Computed values

[MACE-MPA-0 (machine-learned potential)] Ti2Cr2C3N (R-3m): elastic stiffness constant C44 = 83.14 GPa, isotropic Poisson ratio (VRH) = 0.314, vL (polycrystal) = 8.519 km s⁻¹, vt (polycrystal) = 4.439 km s⁻¹, Debye temperature from elastic constants = 712.5 K
[DFT (LDA)] LiNi2As2 (I4/mmm): mean atomic volume = 14.8 Å^3/atom
[MACE-MPA-0 (machine-learned potential)] VPd6In (P4/mmm), under an applied pressure of 5 GPa: mean atomic volume = 15.2 Å^3/atom
[DFT-r2SCAN] V4AgAuS8 (Cm): density of electronic states g(E) within roughly 0.4 eV on either side of the Fermi level = 0.576 states/eV per atom
[BEEF-vdW] Ti2ZnN (P6_3/mmc), (0001) in-plane biaxial strain of -1%: mean atomic volume = 13.2 Å^3/atom
[PET-OMat-S (machine-learned potential)] TaNb4Ru5 (P2/m): bulk modulus B0 = 229 GPa
[DFT-r2SCAN] Sc2Ir3PdSi4 (P-4m2): lowest optical-branch frequency at the BZ center (negative for an imaginary mode) = 58.61 cm^-1
[DFT-HSE06] NaLa2TaO6 (P21/c), -1.5% biaxial strain in the (001) plane: calculated bandgap = 5.77 eV